Calculated properties

formula; space group; case; method; remark; result
amorphous SiO₂ surface with an OH density of 4.1 nm⁻²; -; "RuO4 adsorbed on a full inhibitor layer of 1,3-dimethylimidazol-2-ylidene (bound by IMe + H* → C5H9N2*; 0.7 per nm²), supercell area of 1.45 nm²"; transition-state theory on rev-vdW-DF2//r2SCAN+rVV10; "not checked against measurements; one patch of a glass that a learned potential made; the slab has a lower form; with estimated vibrations"; "molecular desorption activation energy from the local Arrhenius slope at 250 °C 0.41 eV; log10 of the rate constant for non-dissociative desorption in s⁻¹ at 150 °C 10.5; log10 of the rate constant for non-dissociative desorption in s⁻¹ at 250 °C 11.4; log10 of the rate constant for non-dissociative desorption in s⁻¹ at 350 °C 12.1"
SiHCH₃/W(110); -; -; rev-vdW-DF2; some starts fell apart, so it may be short-lived; "shortest Si–W bond length between adsorbate and surface 2.48 Å; shortest H–W bond length between adsorbate and surface 1.82 Å; adsorbate C–H bond length 1.10 Å; adsorbate C–Si bond length 1.88 Å; adsorbate Si–H bond length 1.75 Å"
amorphous InGaZnO₄ quenched at 270 K/ps; -; "In atom (bonded to 5 O; 3.97 Å from the defect) at interstitial H (charge -1; as H on metal; nearest metals Zn at 1.6 Å, In at 2.1 Å, Ga at 2.3 Å, Ga at 2.9 Å and Ga at 3.0 Å)"; HSE06 on r2SCAN geometries; "such values missed their lab check, which had only other elements; a learned potential made the glass; usually not the lowest form at this charge"; ¹¹⁵In NMR quadrupolar coupling parameter C_Q 362 MHz
dimolybdenum nitride; I4₁/amd, No. 141; -; PBEsol + non-self-consistent spin-orbit coupling on rescaled r2SCAN geometries; not checked against measurements; ballistic conductance per cross-sectional area of the bulk crystal for [001] transport at 300 K 0.878 ×10¹⁵ S/m²
unsupported 4-cation-layer (100) slab cleaved from ferroelectric o-Hf₀.₅Zr₀.₅O₂ (Pca21); -; polar axis: c, ordering: alternate Hf/Zr planes, surface substitution: O → 2 F, count on each face: 2 per 26 Å² cell; r2SCAN+rVV10; "not checked against measurements; the k-mesh can miss a band edge"; "ionization potential (IP) on the positive-polarization side 9.58 eV; ionization potential of the negatively polarized surface 9.62 eV; EA of the positively polarized surface 4.90 eV; electron affinity (EA) on the face with negative polarisation charge 4.94 eV; calculated energy gap (counting any surface states) 4.68 eV"
reaction Mo(PhEt)* + O* → Mo* + cyclo[C(CH2CH3)CHCH(O)CHCHCH]* on Mo(111); -; PhEt: ethylbenzene; r2SCAN+rVV10//rev-vdW-DF2; this method puts whole depositions too far uphill; energy of reaction with all species adsorbed separately 1.67 eV
gaseous Ru(PH3)⁺; -; quartet, cation of: (phosphine)ruthenium; B2GP-PLYP-D3(BJ)//ωB97X-D3(BJ); the doublet is spin-contaminated, so the true gap may differ much; electronic energy of the doublet relative to the quartet 0.64 eV
Si₃₀C₁₀O₅₅H₃₀ supercell representing OSG (SiCOH) with 1 terminal methyl per 3 Si; -; reaction Si-CH3 + H2O → Si-OH + CH4 of one molecule with one Si-CH3 bond, attack on Si bonded to 3 O and 1 C, cleaving one 1.83 Å bond to C that carries 3 H and 1 Si, at 109°, 111° and 113° to that bond, site chosen for low TS energy; transition-state theory on r2SCAN+rVV10; "not checked against measurements; the glass is a bond-switching model; no tunnelling or back reaction"; log₁₀(k_0/s⁻¹) at 900 °C, with the zero-point term absorbed into the prefactor k_0 11.3
gas-phase reaction SbH2(OEt) → SbH + EtOH; -; -; transition-state theory on r2SCAN-D4//PBE0-D3(BJ); "not checked against measurements; the products need a change of spin"; "decadic logarithm of k∞ in s⁻¹ at a temperature of 200 °C -6.8; decadic logarithm of k∞ in s⁻¹ at a temperature of 300 °C -3.3; decadic logarithm of k∞ in s⁻¹ at a temperature of 400 °C -0.7"
O-site vacancy in 3:1 In:Ga amorphous oxide (cation atomic ratio); -; 180-atom cell, configuration 1, Fermi energy at the conduction band edge, ½O₂ reference; HSE06 hybrid DFT; "a learned potential made the glass; not checked against measurements; corrected for the glass's own relaxation"; defect formation energy at the lowest-energy site, q = 0 2.24 eV
aluminum nitride; F4̄3m, No. 216; Se substituting for N at an intrinsic stacking fault (ISF) on (111), charge state +1, relative to its bulk site on the lower-energy side of the polar fault; PBEsol on rescaled r2SCAN geometries (VASP); "not checked against measurements; uncertain by about 0.02 eV from the potential step across the fault"; "site energy at 0.3 Å from the fault center toward the anion face (hexagonal stacking) 0.518 eV; segregation energy in a hexagonally stacked layer 2.2 Å from the fault centre towards the cation face 0.132 eV; E_site at d = 4.7 Å from the fault center (cation-face side, cubic layer) -0.116 eV"
a (001) superlattice of anatase TiO2 and GeO2; -; 2 and 2 cation planes in turn, stress-free; r2SCAN+rVV10; not checked against measurements; energy relative to 0.5 anatase TiO2 + 0.5 rutile GeO2 183.1 meV per formula unit
Ta; Im-3m; -; r2SCAN+rVV10; -; relaxed volume difference with respect to the rev-vdW-DF2 value -0.5 %
gaseous HfCpEt3; -; -; PBE0-D3(BJ); -; "μ 0.82 D; E_HOMO -6.57 eV; calculated HOMO-LUMO separation 5.95 eV; ZPVE 719.0 kJ/mol; standard molar entropy at 298 K 558 J/(mol K); harmonic vibrational frequency of the most intense IR band 823 cm^-1"
a-In–Ga–Zn–O with cation ratio In:Ga:Zn = 1:2:1; -; "Zn atom (neighbours O at 2.06, 2.10, 2.12 and 2.41 Å; H at 1.55 Å; nearest metal In at 2.88 Å; 1.55 Å from the defect) at interstitial H (charge -1; as H on metal; nearest metals Zn at 1.5 Å, Ga at 2.1 Å, In at 3.3 Å, Zn at 3.4 Å and Ga at 3.5 Å)"; r2SCAN ΔSCF; "not checked against measurements; a learned potential made the glass; usually not the lowest form at this charge; includes a lasting rearrangement of the glass; without the cell's charged background, about 0.2 eV higher per unit of positive charge"; Zn 2p BE shift vs. mean Zn BE of the defect-free film 0.20 eV
Si(111), with one F on each top Si atom; -; etch step (*Si)3Si• + FNO(g) → (*Si)3SiF + NO(g) (the dangling bond taking F from FNO), 1.15 nm² cell; RPBE//r2SCAN+rVV10; "r2SCAN+rVV10 missed its lab check on barriers; no saddle was found; semilocal DFT tends to lower or remove radicals' barriers"; maximum energy climb along the path through desorption, from any state to a later one 0.00 eV
gas-phase ion-pair formation e⁻ + HCl → Cl⁻ + H⁺ + e⁻; -; -; ωB97M-V//ωB97X-D3(BJ); not checked against measurements; thermochemical threshold at 0 K 14.26 eV
monoclinic HfO2(010) between TiN(001) electrodes with 7.5 more O per nm²; -; "Ti atom (bonded to 1 F at 1.98 Å and 5 N at 1.99 to 2.13 Å; bonded to the added F; 0.4 Å into the electrode from the electrode's outer plane) at F on O's site (1.6 Å into the monoclinic HfO2(010) from the electrode's outer plane) in a stack"; r2SCAN meta-GGA; one small model of the interface; titanium net charge from Bader partitioning of the ground-state density 2.02 e
Ga-Zn-O in the amorphous phase (Ga:Zn at. ratio 1:1); -; "Zn atom (neighbours O at 1.98, 1.99, 2.04 and 2.07 Å; nearest metal Ga at 2.87 Å; 4.38 Å from the defect) at an O vacancy holding one H (charge 0; as H on metal; the missing O was bonded to 2 Ga and 2 Zn; nearest metals Ga at 1.8 Å, Ga at 1.8 Å, Zn at 2.3 Å, Zn at 2.3 Å and Zn at 3.5 Å)"; LAK on r2SCAN geometries; "not checked against measurements; a learned potential made the glass; the isotropic part lacks core polarization; this form is never the stable one in HSE06"; "isotropic value of the ⁶⁷Zn hyperfine A tensor 15.3 MHz; ⁶⁷Zn hyperfine coupling A_xx (smallest-magnitude principal value) 14.9 MHz; principal ⁶⁷Zn hyperfine coupling constant of intermediate magnitude 15.4 MHz; ⁶⁷Zn hyperfine tensor eigenvalue of greatest magnitude 15.7 MHz"
O vacancy near the interface of Hf₀.₅Zr₀.₅O₂ on SiO₂ on Si(001); -; 4.7 Å into the amorphous Hf0.5Zr0.5O2 from interface 3, the second interface of SiO2 with Hf0.5Zr0.5O2, at a site bonded to 2 Hf + 1 Zr; HSE06 hybrid DFT; "one site in one model; the glass itself may hold the carrier; includes a wider rearrangement of the stack; not converged with the cell's size; a lower structure may be missing; this method missed its lab check; includes rebonding"; offset ΔQ of the potential energy minima in the configuration coordinate diagram, +2/0 39.0 amu^½ Å
bare, unpassivated (110) NiAl; -; "surface Al atom (bonded to 6 Ni and 4 Al, and to I of the adsorbate; 0.1 Å below the adsorbate-free surface's top heavy atom) beside reacted HI (split into I (on Al and Ni) and H (on Ni)), adsorption density 1.08 nm⁻²"; RPBE ΔSCF on r2SCAN+rVV10 geometries; "its lab check passed, but had no case like this; its calibration, in a metal, may not carry over; other products may be lower"; Al 2p3/2 binding energy (referenced to the Fermi level, calibrated to one measured line) 73.02 eV
nitrogen replacing one aluminum atom in the outermost layer of the (111) surface of Al₃Sc terminated by aluminum and scandium; -; relaxed N position: off-site; r2SCAN+rVV10 on rescaled rev-vdW-DF2 geometries; the same calculation in rev-vdW-DF2 missed its lab check on pure metals; "substitutional incorporation energy (N source: gaseous NH₃ minus 3/2 H₂, Al sink: crystalline Al) 0.40 eV; energy change on moving the impurity to this site from an equivalent site 4.9 Å below the surface -0.61 eV"
titanium nitride; Fm3̄m, No. 225; interstitial Pt diffusion; r2SCAN meta-GGA; not checked against measurements; "E_m (3D) 0.57 eV; dissolution energy of Pt at the rate-limiting saddle point (reference: bulk platinum) 11.63 eV; ΔE (true interstitial − most stable form, on a host atom's site) 0.24 eV; diffusion barrier between interstitial sites, excluding paths that rest on a host atom's site 0.33 eV"
gaseous AlH2(iBu); -; name: dihydrido(isobutyl)aluminium; B2GP-PLYP-D3(BJ)//ωB97X-D3(BJ); not checked against measurements; "adiabatic electron affinity (AEA) 0.17 eV; VDE (anion) 0.84 eV"